[LAK on r2SCAN geometries] Ge (Fd-3m) with Bi on 0.781% of the Ge sites (3.4×10²⁰ cm⁻³), periodic array of neutral dopants, at the undoped r2SCAN lattice, no spin-orbit coupling, conduction band edge taken at L (remark: not checked against measurements; the sampled k-points may miss some valleys): Fermi level above the conduction band edge (undoped host with as many electrons in jellium) = 0.271 eV
[r2SCAN] InGaZnO4 (R3m) doped with tin to 4.9×10²⁰ atoms/cm³ (4% of the gallium sites), ordered uncharged dopants in a crystal with separate gallium and zinc layers, r2SCAN-optimized lattice of the undoped material, spin-orbit effects ignored (remark: not checked against measurements): Fermi level above the conduction band edge = 0.776 eV
[LAK on r2SCAN geometries] F-43m SiGe containing 8.7×10²⁰ cm⁻³ of Sb_Si defects (3.7% of Si sites), ordered alloy, neutral dopants in a periodic supercell, undoped r2SCAN lattice parameters, without SOC (remark: not checked against measurements): Fermi level above the conduction band edge (undoped host with as many electrons in jellium) = 0.252 eV
[HSE06 on r2SCAN geometries] Ga-substituted ZnO (P63mc, Zn-site dopant fraction 6.25%, dopant concentration 2.6×10²¹ cm⁻³), periodic charge-neutral doping, pristine r2SCAN lattice constants, SOC not included (remark: not checked against measurements): Fermi level above the conduction band edge (undoped host with as many electrons in jellium) = 1.854 eV
[TASK on r2SCAN geometries] 3C-SiC (F-43m) with P on 3.7% of the C sites (1.8×10²¹ cm⁻³), periodic array of neutral dopants, at the undoped r2SCAN lattice, no spin-orbit coupling (remark: not checked against measurements): Fermi level above the conduction band edge (undoped host with as many electrons in rigid bands) = 0.761 eV, density of states at the Fermi level (undoped host with as many electrons in rigid bands) = 4e+21 per eV per cm³
[r2SCAN] β-Ga2O3 (C2/m) with Ge on 1.67% of the Ga sites (6.3×10²⁰ cm⁻³), periodic array of neutral dopants, site beside 4 O, at the undoped r2SCAN lattice, site symmetry m, no spin-orbit coupling (remark: not checked against measurements; another form is close in energy, and other methods may prefer it): Fermi level above the conduction band edge = 0.832 eV
[LAK on r2SCAN geometries] InAs (F-43m) with Te on 6.25% of the As sites (1.1×10²¹ cm⁻³), periodic array of neutral dopants, at the undoped r2SCAN+rVV10 lattice, no spin-orbit coupling (remark: not checked against measurements): Fermi level above the conduction band edge (undoped host with as many electrons in rigid bands) = 1.318 eV, density of states at the Fermi level (undoped host with as many electrons in rigid bands) = 5.4e+21 per eV per cm³
[TASK on r2SCAN geometries] Si-substituted GaN (P63mc, Ga-site dopant fraction 6.25%, dopant concentration 2.7×10²¹ cm⁻³), periodic charge-neutral doping, pristine r2SCAN lattice constants, SOC not included (remark: not checked against measurements; the Fermi level is uncertain): Fermi level above the conduction band edge = 1.847 eV
[LAK on r2SCAN geometries] crystalline silicon (Fd-3m) with 3.9×10²⁰ cm⁻³ of tellurium impurities occupying 0.781% of the lattice sites, periodic charge-neutral doping, pristine r2SCAN lattice constants, SOC not included (remark: not checked against measurements): Fermi level above the conduction band edge (undoped host with as many electrons in rigid bands) = 0.233 eV, density of states at the Fermi level (undoped host with as many electrons in rigid bands) = 6.1e+21 per eV per cm³
[r2SCAN] SiGe (F-43m) with P on 3.7% of the Ge sites (8.7×10²⁰ cm⁻³), ordered alloy, periodic array of neutral dopants, at the undoped r2SCAN lattice, no spin-orbit coupling (remark: not checked against measurements): Fermi level above the conduction band edge (undoped host with as many electrons in jellium) = 0.260 eV
[r2SCAN] Sn-substituted β-Ga2O3 (C2/m, Sn on Ga sites, Sn/(Sn+Ga) = 4.17 at.%, 1.6×10²¹ cm⁻³), ordered array of neutral impurities, 6 nearest-neighbor O, pure host's r2SCAN lattice, local symmetry Cs, spin-orbit coupling neglected (remark: not checked against measurements; the Fermi level is uncertain): Fermi level above the conduction band edge = 1.346 eV
[r2SCAN] Sc-substituted ZnO (P63mc, Zn-site dopant fraction 6.25%, dopant concentration 2.6×10²¹ cm⁻³), periodic charge-neutral doping, pristine r2SCAN lattice constants, SOC not included (remark: not checked against measurements): Fermi level above the conduction band edge (undoped host with as many electrons in rigid bands) = 1.769 eV, density of states at the Fermi level (undoped host with as many electrons in rigid bands) = 3.3e+21 per eV per cm³
[r2SCAN] Si3Ge (P-4m2) with P on 0.694% of the Si sites (2.5×10²⁰ cm⁻³), ordered alloy, periodic array of neutral dopants, site beside 4 Si, at the undoped r2SCAN lattice, site symmetry -42m, no spin-orbit coupling (remark: not checked against measurements; another form is close in energy, and other methods may prefer it; the sampled k-points may miss some valleys): Fermi level above the conduction band edge (undoped host with as many electrons in jellium) = 0.252 eV
[HSE06 on r2SCAN geometries] F-43m SiGe containing 7.3×10²⁰ cm⁻³ of P_Si defects (3.12% of Si sites), ordered alloy, neutral dopants in a periodic supercell, undoped r2SCAN lattice parameters, without SOC (remark: not checked against measurements): Fermi level above the conduction band edge (undoped host with as many electrons in rigid bands) = 0.242 eV, density of states at the Fermi level (undoped host with as many electrons in rigid bands) = 4.8e+21 per eV per cm³
[TASK on r2SCAN geometries] bromine-doped SnO2 (space group P42/mnm) with 2.08% of the oxygen substituted (1.1×10²¹ dopant atoms/cm³), periodic array of neutral dopants, at the undoped r2SCAN lattice, site symmetry m, no spin-orbit coupling (remark: not checked against measurements; another form is close in energy, and other methods may prefer it): Fermi level above the conduction band edge (undoped host with as many electrons in rigid bands) = 1.210 eV, density of states at the Fermi level (undoped host with as many electrons in rigid bands) = 1.8e+21 per eV per cm³
[HSE06 on r2SCAN geometries] Ti-substituted ZnO (P63mc, Zn-site dopant fraction 6.25%, dopant concentration 2.6×10²¹ cm⁻³), periodic charge-neutral doping, pristine r2SCAN lattice constants, SOC not included (remark: not checked against measurements): Fermi level above the conduction band edge = 1.768 eV